First-principles data

Task: estimate the r²SCAN+rVV10 result for Y₃Sc₂Sb₃ (No. 193).
Answer: electrons per atom (filled shells, Sb 5p) 3.8 and band centre from the Fermi level (filled shells, Sb 5p) -3.34 eV

Q: What does r2SCAN give for La₂Pt₃Ga (No. 69)?
A: The unscreened plasma energy of free electrons is 2.95 eV, the least unscreened plasma energy over polarisations is 2.50 eV, the lowest plasmon is 12.18 eV, the plasmonic quality −ε1/ε2 at 633 nm is 0.04, the sunlight absorbed by an opaque piece is 44 % and the daylight through a 10 nm film is 34 %.

Task: estimate the r2SCAN result for La₂Rh₄ZnSi₃ (No. 115).
Answer: reflectance (450 nm) 45 %, reflectance (550 nm) 50 %, reflectance (633 nm) 53 % and reflectance (650 nm) 53 %

Task: estimate the r²SCAN+rVV10 result for Ba₂SrLaS₄ (No. 10).
Answer: states at the Fermi level 0.26 per eV per atom

Task: estimate the r²SCAN+rVV10 result for C₆H₄N₂O₅ (No. 19).
Answer: mean electron effective mass 5.40 electron masses

Q: What does r2SCAN give for calcium metatantalate (CaTa₂O₆) (No. 225)?
A: The nearest neighbours (Ta–O) is 1.97 Å and the nearest neighbours (Ca–O) is 2.78 Å.

Task: estimate the r2SCAN result for Nb₃Ru₅ (No. 65).
Answer: nearest neighbours (Nb–Ru) 2.58 Å and nearest neighbours (Ru–Ru) 2.72 Å

Task: estimate the r²SCAN+rVV10 shifted to the HSE06 gap result for InSe3 (P1).
Answer: refractive index at long wavelengths 2.95, electronic permittivity 8.69, refractive index at 589 nm 3.50, birefringence at long wavelengths 0.321, birefringence at 589 nm 0.594 and onset of direct absorption at 1 per μm 1.44 eV

Task: estimate the r²SCAN shifted to the HSE06 gap + SOC result for PaO₂F (No. 156).
Answer: onset of direct absorption at 1 per μm 4.78 eV, computed onset above band gap 0.43 eV, onset of direct absorption at 10 per μm 5.00 eV, direct absorption at 589 nm 0.00 per μm and efficiency of an ideal solar cell 0.5 μm thick by direct absorption 0.0 %

Task: estimate the r2SCAN result for Ti₃Ir₂Zn (No. 164).
Answer: computed band gap 0.0 eV

Q: What does r2SCAN give for NaLi4Cl5 (C2/m)?
A: The electron density of states mass is 0.47 m_e, the effective density of conduction states at 300 K is 8e+18 per cm³, the distance to the next conduction band is 1.31 eV, the hole mass is 2.2 m_e, the hole density of states mass is 7.9 m_e and the effective density of valence states at 300 K is 5.6e+20 per cm³.

Q: What does r2SCAN give for Ba₂EuNbO₆ (No. 225)?
A: The effective density of valence states at 300 K is 1.2e+20 per cm³, the distance to the next valence band of its spin is 0.00 eV and the distance to the valence top of the other spin is 0.79 eV.

Q: What does r2SCAN give for MgZnIn₁₄ (No. 123)?
A: The mean Bader charge (Mg) is 1.43 e, the mean Bader charge (Zn) is -0.08 e and the mean Bader charge (In) is -0.10 e.

Task: estimate the r²SCAN+rVV10 result for C₁₄H₂₄Ag₂F₄O₄S₄ (No. 2).
Answer: mean electron effective mass 8.20 electron masses

Task: estimate the r2SCAN result for PaZrCo₂ (No. 38).
Answer: states at the Fermi level 0.73 per eV per atom

Task: estimate the r2SCAN result for Mg₄Sn₅ (No. 139).
Answer: formation energy 0.0 eV per atom

Q: What does r2SCAN give for KSnH₃ (No. 11)?
A: The electron mass within layers is 0.75 m_e, the electron density of states mass is 1.1 m_e, the effective density of conduction states at 300 K is 3e+19 per cm³, the distance to the next conduction band is 0.24 eV, the hole mass is 1.1 m_e and the hole mass within layers is 1.2 m_e.

Q: What does r2SCAN give for Cs₃PaF₈ (No. 15)?
A: The nearest neighbours (Pa–F) is 2.21 Å and the nearest neighbours (Cs–F) is 2.94 Å.

Task: estimate the r²SCAN+rVV10 result for Sr₃SbI₃ (No. 221).
Answer: formation energy -1.8 eV per atom

Task: estimate the r2SCAN result for Cd₃GeO₅ (No. 129).
Answer: electrons per atom (filled shells, Cd 4d) 9.9, band centre from the valence band top (filled shells, Cd 4d) -6.50 eV, electrons per atom (filled shells, Ge 4s) 0.5, band centre from the valence band top (filled shells, Ge 4s) -7.34 eV, electrons per atom (filled shells, Ge 4p) 1.0 and band centre from the valence band top (filled shells, Ge 4p) -4.35 eV

Task: estimate the r²SCAN+U+rVV10 result for CsLiFe2Cl8 (C2/m).
Answer: mean electron effective mass 35.00 electron masses

Task: estimate the r2SCAN result for Nb5Ga3 (I4/mcm).
Answer: shear modulus 84.4 GPa, Young's modulus 218 GPa, Poisson ratio 0.29, density 8.32 g/cm³, hydrostatic bulk modulus 176 GPa and universal anisotropy index 0.59

Task: estimate the r²SCAN+rVV10 result for Zr₂I₃Cl₃ (No. 189).
Answer: distance to the next valence band 2.53 eV

Q: What does r²SCAN+U+rVV10 give for RbAgMoCl6 (P312)?
A: The volume is 30 Å³ per atom.

Task: estimate the r2SCAN result for Fe₂Pd₄Pt (No. 71).
Answer: formation energy -0.1 eV per atom

Task: estimate the r2SCAN result for VInSn₄ (No. 124).
Answer: volume 24 Å³ per atom

Task: estimate the HSE06 result for CH8GaN (C2/c).
Answer: computed least direct gap 6.42 eV and computed band gap with spin-orbit coupling 6.41 eV

Task: estimate the r²SCAN+U result for NaYMnWO₆ (No. 4).
Answer: volume 12 Å³ per atom

Q: What does r2SCAN give for Sc₂HfAl₉ (No. 123)?
A: The shear modulus is 76.8 GPa, the Young's modulus is 184 GPa, the Poisson ratio is 0.19, the density is 4.18 g/cm³, the hydrostatic bulk modulus is 100 GPa and the universal anisotropy index is 0.00.

Q: What does r2SCAN give for Zr₂Ni₄GaSb (No. 164)?
A: The unscreened plasma energy of free electrons is 3.57 eV, the least unscreened plasma energy over polarisations is 1.79 eV, the lowest plasmon is 15.72 eV, the sunlight absorbed by an opaque piece is 50 %, the daylight through a 10 nm film is 23 % and the width of hyperbolic range is 0.13 eV.

Task: estimate the r2SCAN result for SrCaAu₂Ge₂ (No. 164).
Answer: site moments (Sr) 0.05 μB, site moments (Ca) 0.04 μB, site moments (Au) 0.06 μB and site moments (Ge) 0.14 μB

Q: What does r2SCAN give for Y₂Ni₄CuSb₃ (No. 115)?
A: The plasma frequency is 3.63 eV, the rms Fermi velocity is 4.24 ×10⁵ m/s, the resistivity times mean free path is 17.0 ×10⁻¹⁶ Ω m², the lowest plasma frequency is 2.58 eV, the highest plasma frequency is 4.05 eV and the resistivity times mean free path along best axis is 13.6 ×10⁻¹⁶ Ω m².